calcium platinum oxide (CaPt₃O₆) (No. 65), gap: HSE06, wavelength: 203, period: 100, width: 30, height: 150 by r²SCAN with the gap of HSE06, with independent particles → real part of the film's complex refractive index at 203 nm 2.18, extinction coefficient k of the film at 203 nm 1.29